DFT results

At the transition-state theory on ωB97M-V//r2SCAN+rVV10 level, the reaction Ru(EtCp)* + H2 → RuH* + EtCpH on hydroxylated monoclinic ZrO2(-111), with 4.5 bridging OH per nm², carrying the product of O-H* + Ru(EtCp)2 → O-Ru(EtCp)* + EtCpH (1.33 nm² cell, gas at 10 Pa) (remark: not checked against measurements; the precursor's own reaction is doubtful) shows an Arrhenius desorption energy E_des of the gaseous product, T = 250 °C of 2.61 eV and a log10 k_des (k_des in s⁻¹) for the gaseous product at 250 °C of -6.0.